First-principles data

Q: What does RPBE on r2SCAN geometries give for vacancy-assisted Ge migration in tetragonal Ru2Al3 (space group I4/mmm) (starting from Ge_Ru + V_Ru, lowest-energy pair with Ge moved to the Al site) (remark: the same calculation in r2SCAN missed its lab check; an upper bound)?
A: The extrinsic diffusion activation energy (fixed vacancy concentration) is 2.47 eV.

Task: estimate the PBEsol on r2SCAN geometries result for vacancy-assisted Re migration in cubic HfC (space group Fm-3m) (on the Hf sublattice, in a pair with one Hf vacancy) (remark: the same calculation in r2SCAN missed its lab check; a lower path may be missing).
Answer: extrinsic diffusion activation energy (fixed vacancy concentration) 4.23 eV

Task: estimate the RPBE on r2SCAN geometries result for vacancy-assisted Pd migration in cubic ScAl (space group Pm-3m) (on the Al sublattice, in a pair with one Al vacancy) (remark: the same calculation in r2SCAN missed its lab check; the whole cell distorts, so it may depend on the cell's size; an upper bound).
Answer: extrinsic diffusion activation energy (fixed vacancy concentration) 2.28 eV

Task: estimate the RPBE on r2SCAN geometries result for vacancy-assisted Re migration in cubic RuTi (space group Pm-3m) (on the Ru sublattice, in a pair with one Ru vacancy) (remark: the same calculation in r2SCAN missed its lab check).
Answer: extrinsic diffusion activation energy (fixed vacancy concentration) 4.29 eV

Q: What does PBEsol on r2SCAN geometries give for vacancy-assisted Pt migration in tetragonal Nb4N3 (space group I4/mmm) (on the Nb sublattice, in a pair with one Nb vacancy) (remark: the same calculation in r2SCAN missed its lab check)?
A: The extrinsic diffusion activation energy (fixed vacancy concentration) is 2.78 eV.